Y<sub>2</sub>In<sub>2</sub>AlN<sub>5</sub> (space group #166)
functional: HSE06 hybrid DFT
wavenumber of the lowest-lying optical phonon at the Brillouin zone centre (negative if imaginary): 78.45 1/cm

CsAgH3 (space group I4/mmm)
functional: DFT (PBEsol)
wavenumber of the lowest-lying optical phonon at the Brillouin zone centre (negative if imaginary): 41.56 1/cm

KSbTe<sub>2</sub> (space group #160)
functional: r2SCAN meta-GGA
calculated VBM–CBM gap: 0.8 eV

PoCl (space group #12)
functional: r2SCAN+D3(BJ)
min. Po–1NN distance: 2.549 angstrom
longest Po–X distance (X = first-shell neighbor): 3.697 angstrom

Ti<sub>4</sub>Pt<sub>4</sub>In<sub>2</sub>BiSb (space group #82)
functional: PET-MAD-S 1.6+D3(BJ) (machine-learned potential)
transverse sound velocity v<sub>t</sub> of the polycrystalline aggregate: 2.163 km/s
Debye temperature from elastic constants: 267.0 K

Cu2TeBr6 (space group R-3), -1.2% uniaxial strain along [1-100]
functional: HSE06+D3
wavenumber of the lowest-lying optical phonon at the Brillouin zone centre (negative if imaginary): 39.11 1/cm

Cu<sub>2</sub>CdSiS<sub>2</sub>Te<sub>2</sub> (space group #5)
functional: DFT (PBEsol)
atomic volume: 23 Å3/atom

SrZrO<sub>3</sub> (space group #148)
functional: r2SCAN+D3(BJ)
direction-averaged optical dielectric constant: 3.754
long-wavelength index of refraction (isotropic average): 1.938
birefringence (n<sub>e</sub> − n<sub>o</sub>): -0.114

Mg2NiCu (space group Fm-3m)
functional: PET-OMAD-S (machine-learned potential)
shear modulus (VRH average): 33.51 GPa
isotropic Young's modulus in the Voigt–Reuss–Hill (VRH) scheme: 88.60 GPa
elastic modulus C<sub>11</sub>: 97.40 GPa
elastic modulus C<sub>12</sub>: 75.78 GPa
elastic modulus C<sub>44</sub>: 68.12 GPa
ν (Hill average): 0.322

NaAl<sub>2</sub>S<sub>3</sub>I (space group #8)
functional: mTASK
remark: doubtful
hole effective mass (harmonic mean over directions): 0.797 m0

Ag<sub>2</sub>GaAl<sub>2</sub> (space group #164)
functional: SevenNet-l3i5 (machine-learned potential)
wavenumber of the lowest-lying optical phonon at the Brillouin zone centre (negative if imaginary): 56.72 1/cm

HfTa<sub>2</sub>VC<sub>3</sub> (space group #160)
functional: r2SCAN meta-GGA
formation energy per atom: -0.7 eV atom⁻¹

SbS<sub>2</sub> (space group #12), +1% biaxial strain in the (001) plane
functional: r2SCAN+D3(BJ)
calculated lowest direct bandgap: 1.005 eV

Cs3Rb2CuSb2 (space group R-3m), +3% shear strain between [0001] and [11-20]
functional: HSE06 hybrid DFT
calculated lowest direct bandgap: 1.882 eV

Mg<sub>2</sub>Hg<sub>4</sub>S<sub>3</sub>Se<sub>3</sub> (space group #10)
functional: SevenNet-0 (machine-learned potential)
wavenumber of the lowest-lying optical phonon at the Brillouin zone centre (negative if imaginary): -120.4 1/cm

AgCuZnGeS4 (space group I-4)
functional: r2SCAN meta-GGA
density ρ: 4.553 g/cm³
⟨d<sub>NN</sub>⟩: 2.303 angstrom
lattice parameter along the a axis: 5.359 angstrom
c-axis length: 11.12 angstrom
average of the 4 shortest interatomic distances from the Zn site: 2.367 angstrom